Calculated properties

amorphous InGaZnO4 with a low mass density of 5.53 g cm⁻³, quenched structure 2, no defects by LAK ΔSCF on r2SCAN geometries (remark: such values missed their lab check; a learned potential made the glass) -> change in the mean binding-energy difference O 1s less In 3d (relative to crystalline In2O3) 0.25 eV, change in the mean binding-energy difference O 1s less Ga 2p (relative to crystalline β-Ga2O3) -0.19 eV, change in the mean binding-energy difference O 1s less Zn 2p (relative to crystalline ZnO) -0.30 eV
amorphous indium gallium zinc oxide with an atomic ratio of In:Ga:Zn = 3:1:1, quenched structure 3, no defects by r2SCAN ΔSCF (remark: such values missed their lab check; a learned potential made the glass) -> change in the mean binding-energy difference O 1s less In 3d (relative to crystalline In2O3) 0.03 eV, change in the mean binding-energy difference O 1s less Ga 2p (relative to crystalline β-Ga2O3) -0.43 eV, change in the mean binding-energy difference O 1s less Zn 2p (relative to crystalline ZnO) -0.46 eV
amorphous indium gallium zinc oxide with an atomic ratio of In:Ga:Zn = 4:2:3, quenched structure 1, no defects by r2SCAN ΔSCF (remark: such values missed their lab check; a learned potential made the glass) -> change in the mean binding-energy difference O 1s less In 3d (relative to crystalline In2O3) -0.02 eV, change in the mean binding-energy difference O 1s less Ga 2p (relative to crystalline β-Ga2O3) -0.37 eV, change in the mean binding-energy difference O 1s less Zn 2p (relative to crystalline ZnO) -0.28 eV
amorphous indium gallium zinc oxide with an atomic ratio of In:Ga:Zn = 1:1:2, non-defective by r2SCAN ΔSCF (remark: such values missed their lab check; a learned potential made the glass) -> change in the mean binding-energy difference O 1s less In 3d (relative to crystalline In2O3, highest of 6 quenched samples) 0.22 eV, scatter (1σ) of the change in the mean binding-energy difference O 1s less In 3d (over 6 quenched samples) 0.04 eV, change in the mean binding-energy difference O 1s less Zn 2p (relative to crystalline ZnO, mean over 6 quenched samples) -0.35 eV, change in the mean binding-energy difference O 1s less Zn 2p (relative to crystalline ZnO, lowest of 6 quenched samples) -0.39 eV, change in the mean binding-energy difference O 1s less Zn 2p (relative to crystalline ZnO, highest of 6 quenched samples) -0.32 eV, scatter (1σ) of the change in the mean binding-energy difference O 1s less Zn 2p (over 6 quenched samples) 0.03 eV
amorphous indium gallium zinc oxide with an atomic ratio of In:Ga:Zn = 1:3:2, non-defective by LAK ΔSCF on r2SCAN geometries (remark: such values missed their lab check; a learned potential made the glass) -> change in the mean binding-energy difference O 1s less In 3d (relative to crystalline In2O3, highest of 6 quenched samples) 0.44 eV, scatter (1σ) of the change in the mean binding-energy difference O 1s less In 3d (over 6 quenched samples) 0.13 eV, change in the mean binding-energy difference O 1s less Zn 2p (relative to crystalline ZnO, mean over 6 quenched samples) -0.23 eV, change in the mean binding-energy difference O 1s less Zn 2p (relative to crystalline ZnO, lowest of 6 quenched samples) -0.32 eV, change in the mean binding-energy difference O 1s less Zn 2p (relative to crystalline ZnO, highest of 6 quenched samples) -0.11 eV, scatter (1σ) of the change in the mean binding-energy difference O 1s less Zn 2p (over 6 quenched samples) 0.1 eV
amorphous indium gallium zinc oxide with an atomic ratio of In:Ga:Zn = 2:3:1, quenched structure 2, no defects by LAK ΔSCF on r2SCAN geometries (remark: such values missed their lab check; a learned potential made the glass) -> change in the mean binding-energy difference O 1s less In 3d (relative to crystalline In2O3) 0.04 eV, change in the mean binding-energy difference O 1s less Ga 2p (relative to crystalline β-Ga2O3) -0.19 eV, change in the mean binding-energy difference O 1s less Zn 2p (relative to crystalline ZnO) -0.47 eV
amorphous indium gallium zinc oxide with an atomic ratio of In:Ga:Zn = 2:1:1, quenched structure 6, no defects by HSE06 ΔSCF on r2SCAN geometries (remark: such values missed their lab check; a learned potential made the glass) -> change in the mean binding-energy difference O 1s less In 3d (relative to crystalline In2O3) 0.07 eV, change in the mean binding-energy difference O 1s less Ga 2p (relative to crystalline β-Ga2O3) -0.34 eV, change in the mean binding-energy difference O 1s less Zn 2p (relative to crystalline ZnO) -0.48 eV